DFT results

Task: estimate the HSE result for a single oxygen vacancy with an added NH unit near the amorphous HfO<sub>2</sub>/amorphous In<sub>2</sub>O<sub>3</sub> heterointerface (at a depth of 2.4 Å in amorphous In<sub>2</sub>O<sub>3</sub> from interface 1) (remark: one site in one model; the glass itself may hold the carrier; the passivant doesn't stay bonded at the defect; includes a wider rearrangement of the stack; its depth differs with its charge; this method missed its lab check).
Answer: (+4/+3) charge transition level above the VBM of amorphous In<sub>2</sub>O<sub>3</sub> 1.39 eV, (+3/+2) charge transition level above the VBM of amorphous In<sub>2</sub>O<sub>3</sub> 1.74 eV and (+2/0) charge transition level above the VBM of amorphous In<sub>2</sub>O<sub>3</sub> 1.80 eV